DFT results

We ran DFT (r2SCAN) on ZrTaAg8 in #12 and found that its formation energy is 0.1 eV/atom.
When Li2InScSSe3 in #1 is calculated with PET-OMat-S (machine-learned potential), the formation energy is -1.2 eV/atom.
We ran DFT-PBEsol on NaLuRhSb in #93 and found that its formation energy is -0.4 eV/atom.
We ran MACE-MPA-0 (machine-learned potential) on CdSn5Te6 in C2/m and found that its formation energy is -0.3 eV/atom.
We ran PET-OMat-S (machine-learned potential) on ordered PtNiGe1.5Si0.5 in #6 and found that its formation energy is -0.4 eV/atom.
When I-Cu2WS4 in I-42m is calculated with rev-vdW-DF2, the formation energy is -0.5 eV/atom.
We ran DFT (r2SCAN) on Cs2BiF6 in #225 and found that its formation energy is -2.6 eV/atom.
When C30H12O4 in #2 is calculated with mBEEF (remark: doubtful: it includes the strain energy of another functional's geometry), the formation energy is -0.2 eV/atom.
We ran hybrid DFT (HSE06) on ordered Ge0.8Si0.2C in #160 (remark: doubtful: it includes the strain energy of another functional's geometry) and found that its formation energy is 0.9 eV/atom.
When HfTi3MoC5 in #160 is calculated with hybrid DFT (HSE06) (remark: doubtful: it includes the strain energy of another functional's geometry), the formation energy is -0.8 eV/atom.
When Sc2ZrCo3 in #123 is calculated with vdW-DF-cx (remark: doubtful: it includes the strain energy of another functional's geometry), the formation energy is -0.4 eV/atom.
We ran DFT (r2SCAN) on BaFeRhO6 in #149 (remark: doubtful) and found that its formation energy is -1.5 eV/atom.
We ran DFT-PBEsol on ordered In0.5Al0.5P0.75Sb0.25 in #160 and found that its formation energy is -0.2 eV/atom.
When Cu8Ga in #139 is calculated with SevenNet-0 (machine-learned potential), the formation energy is 0.0 eV/atom.
When C12H12Cl4CuN2 in #2 is calculated with DFT (LDA) (remark: doubtful: it includes the strain energy of another functional's geometry), the formation energy is -0.2 eV/atom.
When La2Lu2SiGeO in #65 is calculated with DFT-PBEsol, the formation energy is -1.4 eV/atom.